Relaxed structures from a DFT study of an ordered alloy with B on 1 of 8 Al sites in AlN (P63mc); wurtzite structure, neutral Al7BN8 cell of symmetry P3m1, in shear on (10-10) along [-12-10]

They can include metastable forms, forms that only their symmetry keeps from distorting, and reference structures, such as a clean host or a free molecule. Many lattices were held, and may come from another functional.

The crystal with its guest (Al7BN8), relaxed in r2SCAN with the lattice free:
{"group": "P3m1", "cell": {"a": 6.101, "c": 5.051}, "sites": [["Al", "1c", "2/3", "1/3", 0.504], ["Al", "3d", 0.1625, 0.3251, 0.5032], ["Al", "3d", 0.3362, 0.1681, 0.0029], ["B", "1b", "1/3", "2/3", 0.8247], ["N", "1b", "1/3", "2/3", 0.5024], ["N", "1c", "2/3", "1/3", 0.8774], ["N", "3d", 0.1762, 0.3523, 0.885], ["N", "3d", 0.3338, 0.1669, 0.378]]}

The crystal with its guest (7 Al, 1 B and 8 N atoms), relaxed in r2SCAN with its shear strain held at 16.53% and its other strains free:
16
Lattice="-0.1414 4.8394 0 -2.1712 -0.054 5.4143 3.9165 -0.054 5.4143" pbc="T T T"
N 0.253 4.321 1.694
Al 0.217 2.399 1.774
N 0.615 1.876 3.546
Al 0.681 -0.019 3.588
Al -0.875 2.362 4.543
Al 2.172 2.363 4.544
N 2.042 4.227 4.57
N -0.955 4.283 4.703
B -0.867 0.082 6.097
N -0.531 1.562 6.237
N 2.564 1.775 6.292
Al 2.373 4.74 6.327
Al 1.061 2.26 7.262
N 1.076 4.09 7.372
N 1.502 1.739 9.031
Al 1.361 4.709 9.048

The crystal with its guest (7 Al, 1 B and 8 N atoms), relaxed in r2SCAN with its shear strain held at 23.53% and its other strains free:
16
Lattice="-0.1444 4.7953 0 -1.7494 -0.0505 5.4997 4.2338 -0.0505 5.4997" pbc="T T T"
N 0.328 4.289 1.701
Al 0.309 2.373 1.783
N 0.953 1.877 3.523
Al 0.874 4.759 3.571
Al -0.511 2.338 4.589
Al 2.453 2.335 4.664
N 2.3 4.196 4.722
N -0.607 4.251 4.74
B -0.462 0.098 6.125
N -0.067 1.55 6.259
N 2.954 1.774 6.4
Al 2.721 4.697 6.456
Al 1.495 2.228 7.449
N 1.5 4.061 7.603
N 2.177 1.734 9.178
Al 2.013 4.663 9.233

The crystal with its guest (7 Al, 1 B and 8 N atoms), relaxed in r2SCAN with its shear strain held at 20.03% and its other strains free:
16
Lattice="-0.1467 4.8222 0 -1.9648 -0.0517 5.457 4.0797 -0.0517 5.457" pbc="T T T"
N 0.291 4.31 1.707
Al 0.265 2.39 1.784
N 0.771 1.878 3.545
Al 0.835 -0.023 3.594
Al -0.705 2.352 4.571
Al 2.311 2.354 4.596
N 2.167 4.216 4.639
N -0.796 4.271 4.728
B -0.669 0.091 6.118
N -0.3 1.558 6.256
N 2.771 1.776 6.337
Al 2.554 4.724 6.385
Al 1.288 2.247 7.343
N 1.298 4.075 7.478
N 1.834 1.738 9.099
Al 1.678 4.693 9.133

The crystal with its guest (Al7BN8), relaxed in r2SCAN with the lattice free:
{"group": "P3m1", "cell": {"a": 6.096, "c": 4.864}, "sites": [["Al", "1c", "2/3", "1/3", 0.4997], ["Al", "3d", 0.1713, 0.3425, 0.4947], ["Al", "3d", 0.3351, 0.1675, 0.9984], ["B", "1b", "1/3", "2/3", 0.0057], ["N", "1b", "1/3", "2/3", 0.334], ["N", "1c", "2/3", "1/3", 0.8822], ["N", "3d", 0.1825, 0.3651, 0.8871], ["N", "3d", 0.3314, 0.1657, 0.3847]]}

The crystal with its guest (7 Al, 1 B and 8 N atoms), relaxed in RPBE with its shear strain held at 16.48% and its other strains free:
16
Lattice="-0.1473 4.9093 0 -2.2089 -0.0601 5.4839 3.9708 -0.0601 5.4839" pbc="T T T"
N 0.262 4.382 1.714
Al 0.219 2.434 1.792
Al 0.683 -0.017 3.638
N 0.615 1.902 3.592
Al -0.897 2.391 4.602
Al 2.199 2.396 4.599
N 2.062 4.283 4.628
N -0.978 4.34 4.768
B -0.9 0.079 6.17
N -0.553 1.57 6.315
N 2.596 1.794 6.37
Al 2.399 4.804 6.408
Al 1.078 2.286 7.357
N 1.101 4.134 7.475
N 1.513 1.753 9.149
Al 1.366 4.769 9.166

The crystal with its guest (7 Al, 1 B and 8 N atoms), relaxed in RPBE with its shear strain held at 19.98% and its other strains free:
16
Lattice="-0.1535 4.8941 0 -1.9996 -0.0565 5.5267 4.1357 -0.0565 5.5267" pbc="T T T"
N 0.302 4.372 1.727
Al 0.269 2.427 1.803
Al 0.836 -0.019 3.645
N 0.772 1.905 3.592
Al -0.726 2.383 4.631
Al 2.34 2.389 4.65
N 2.187 4.275 4.694
N -0.818 4.331 4.795
B -0.696 0.09 6.194
N -0.32 1.568 6.333
N 2.805 1.796 6.415
Al 2.583 4.792 6.464
Al 1.311 2.278 7.438
N 1.327 4.124 7.578
N 1.848 1.754 9.216
Al 1.687 4.757 9.251

The crystal with its guest (7 Al, 1 B and 8 N atoms), relaxed in RPBE with its shear strain held at 23.48% and its other strains free:
16
Lattice="-0.156 4.8732 0 -1.7833 -0.049 5.5701 4.2936 -0.049 5.5701" pbc="T T T"
N 0.341 4.358 1.725
Al 0.314 2.416 1.806
Al 1.009 -0.025 3.63
N 0.942 1.908 3.577
Al -0.539 2.378 4.653
Al 2.479 2.379 4.714
N -0.639 4.322 4.813
N 2.316 4.263 4.774
B -0.489 0.106 6.205
N -0.088 1.569 6.342
N 2.994 1.803 6.473
Al 2.754 4.78 6.53
Al 1.529 2.274 7.542
N 1.543 4.122 7.695
N 2.19 1.759 9.295
Al 2.02 4.742 9.348

The crystal with its guest (7 Al, 1 B and 8 N atoms), relaxed in RPBE with its shear strain held at 26.98% and its other strains free:
16
Lattice="-0.0979 4.8148 0 -1.5195 -0.0596 5.6289 4.404 -0.0596 5.6289" pbc="T T T"
N 0.372 4.3 1.624
Al 0.335 2.368 1.733
N 1.283 1.898 3.445
Al 1.298 4.7 3.443
Al -0.2 2.34 4.605
N -0.269 4.254 4.743
Al 2.654 2.33 4.914
N 2.52 4.206 4.954
B -0.254 0.086 6.125
N 0.148 1.525 6.273
N 3.05 1.791 6.679
Al 2.866 4.713 6.701
Al 1.617 2.222 7.835
N 1.624 4.138 7.96
N 2.585 1.737 9.475
Al 2.466 4.663 9.553

The crystal with its guest (7 Al, 1 B and 8 N atoms), relaxed in RPBE with its shear strain held at 25.23% and its other strains free:
16
Lattice="-0.1394 4.8474 0 -1.6594 -0.0542 5.5957 4.3568 -0.0542 5.5957" pbc="T T T"
N 0.352 4.332 1.695
Al 0.327 2.394 1.79
N 1.084 1.899 3.538
Al 1.019 4.792 3.575
Al -0.394 2.36 4.644
Al 2.564 2.358 4.784
N 2.406 4.237 4.844
N -0.49 4.294 4.795
B -0.375 0.097 6.185
N 0.031 1.553 6.325
N 3.048 1.794 6.542
Al 2.816 4.747 6.595
Al 1.596 2.252 7.641
N 1.595 4.119 7.794
N 2.383 1.75 9.359
Al 2.221 4.707 9.424

The crystal with its guest (7 Al, 1 B and 8 N atoms), relaxed in RPBE with its shear strain held at 24.36% and its other strains free:
16
Lattice="-0.1516 4.8626 0 -1.7242 -0.0521 5.5816 4.3286 -0.0521 5.5816" pbc="T T T"
N 0.346 4.346 1.715
Al 0.322 2.406 1.801
N 1.005 1.904 3.564
Al 0.92 4.826 3.611
Al -0.475 2.37 4.651
Al 2.522 2.37 4.743
N -0.575 4.309 4.809
N 2.356 4.252 4.801
B -0.431 0.1 6.201
N -0.03 1.561 6.336
N 3.029 1.797 6.501
Al 2.788 4.764 6.555
Al 1.57 2.263 7.58
N 1.575 4.117 7.737
N 2.283 1.755 9.32
Al 2.114 4.727 9.381

The crystal with its guest (7 Al, 1 B and 8 N atoms), relaxed in RPBE with its shear strain held at 23.92% and its other strains free:
16
Lattice="-0.1544 4.8681 0 -1.7549 -0.0519 5.5756 4.3122 -0.0519 5.5756" pbc="T T T"
N 0.344 4.352 1.723
Al 0.318 2.411 1.804
Al 1.039 -0.031 3.624
N 0.972 1.905 3.572
Al -0.509 2.374 4.653
Al 2.501 2.373 4.728
N -0.611 4.315 4.811
N 2.336 4.256 4.786
B -0.462 0.102 6.204
N -0.058 1.565 6.34
N 3.014 1.796 6.485
Al 2.772 4.769 6.541
Al 1.552 2.267 7.558
N 1.559 4.117 7.714
N 2.236 1.755 9.306
Al 2.064 4.734 9.361

The crystal with its guest (7 Al, 1 B and 8 N atoms), relaxed in RPBE with its shear strain held at 21.83% and its other strains free:
16
Lattice="-0.1566 4.8837 0 -1.8863 -0.0544 5.5498 4.2202 -0.0544 5.5498" pbc="T T T"
N 0.322 4.364 1.729
Al 0.293 2.421 1.806
Al 0.924 -0.023 3.64
N 0.859 1.905 3.587
Al -0.631 2.38 4.644
Al 2.413 2.383 4.682
N 2.253 4.268 4.734
N -0.728 4.326 4.807
B -0.588 0.097 6.202
N -0.197 1.568 6.34
N 2.908 1.796 6.444
Al 2.673 4.783 6.497
Al 1.429 2.273 7.49
N 1.442 4.119 7.638
N 2.026 1.754 9.257
Al 1.859 4.747 9.301
